DFT results

Task: estimate the transition-state theory on HSE06-D3(BJ)//r2SCAN+rVV10 result for bis(ethylcyclopentadienyl)ruthenium adsorbed on a full inhibitor layer of (tert-butyl)(dimethylamino)dimethylsilane (bound by SiMe2(tBu)(NMe2) + H* → SiC6H15* + C2H7N; 0.7 per nm²) on methyl-terminated amorphous SiO<sub>2</sub> with residual OH (2.8 Si-CH<sub>3</sub> and 1.4 OH per nm²), a model of SiOCH (1.45 nm² cell, gas at 10 Pa) (remark: not checked against measurements; one patch of a glass that a learned potential made; the slab may have a lower form; with estimated vibrations).
Answer: log10 θ<sub>eq</sub> of the intact molecule at 250 °C, neglecting reactions -6.4

Task: estimate the transition-state theory on r2SCAN+rVV10 result for RuO4 adsorbed on a full inhibitor layer of acetic acid (bound by AcOH + NH2* → C2H3O2* + NH3; 4.3 per nm²), less one molecule per cell, on a-Si<sub>3</sub>N<sub>4</sub> with an areal density of 4.3 per nm² for NH<sub>2</sub> and 4.3 per nm² for NH (1.16 nm² cell, gas at 10 Pa) (remark: not checked against measurements; one patch of a glass that a learned potential made; the slab has a lower form; with estimated vibrations).
Answer: log10 θ<sub>eq</sub> of the intact molecule at 250 °C, neglecting reactions -5.7

Q: What does transition-state theory on r2SCAN+rVV10 give for bis(2,4-dimethylpentadienyl)ruthenium adsorbed on pristine Ru(0001) (1.01 nm² cell, gas at 10 Pa) (remark: crowded by its periodic images; the adsorbed molecule has a nearly broken bond)?
A: The log10 θ<sub>eq</sub> of the intact molecule at 250 °C, neglecting reactions is 0.0.

Task: estimate the transition-state theory on optB88-vdW//r2SCAN+rVV10 result for tetrakis(dimethylamido)hafnium adsorbed on a full inhibitor layer of 1,2,4-triazole (bound by triazole → C2H3N3*; 2.7 per nm²) on pristine W(110) (1.48 nm² cell, gas at 10 Pa) (remark: not checked against measurements; with estimated vibrations).
Answer: log10 θ<sub>eq</sub> of the intact molecule at 250 °C, neglecting reactions -4.3